First-principles data

Formula & Space group & System & Functional & Incorporated Li content x (atoms/f.u.) \\
\hline
Ca$_{2}$FeNbO$_{6}$ & R3, No. 146 & element: Li & the filling of voids (a learned potential's choice of filling) & 1 \\
YCu$_{2}$O$_{4}$ & C2/c, No. 15 & element: Li & the filling of voids (a learned potential's choice of filling) & 2 \\
CsCr2F6 & C2/m & element: Li & the filling of voids (a learned potential's choice of filling) & 1 \\
MgFe$_{2}$O$_{4}$ & R3m, No. 160 & element: Li & the filling of voids (a learned potential's choice of filling) & 1 \\
GdCu$_{2}$O$_{4}$ & C2/c, No. 15 & element: Li & the filling of voids (a learned potential's choice of filling) & 2 \\
CoF$_{4}$ & I4$_{1}$md, No. 109 & element: Li & the filling of voids (a learned potential's choice of filling) & 0.5 \\
cubic Na$_{2}$MoO$_{4}$ & - & element: Li & the filling of voids (a learned potential's choice of filling) & 1 \\
Cu2MgO4 & P-1 & element: Li & the filling of voids (a learned potential's choice of filling) & 1 \\